At the hybrid DFT (HSE06) level, Ag adsorbed on free-standing monolayer 1T-SnS2 (remark: depends on the cell's size; not checked against measurements) shows a neutral defect formation energy referenced to fcc Ag of 1.18 eV.